Calculated properties

When Cs$_4$Ca$_4$AsPSb$_2$ (Fmm2, orthorhombic) is calculated with HSE06, the theoretical E$_{gap}$ is 2.26 eV.
We ran r²SCAN on lanthanum yttriate (R$\bar{3}$, rhombohedral) (+1.5% biaxial strain in the (11-20) plane) and found that its mean atomic volume is 16.3 A^3/atom.
When Zn$_2$AsN$_3$ (Cmc2$_1$, orthorhombic) is calculated with r²SCAN, the mean atomic volume is 11.5 A^3/atom.
When CrBrI$_2$ (Ama2, orthorhombic) is calculated with r2SCAN+rVV10 (remark: not the ground state), the net magnetic moment μ is 0.75 μB per atom.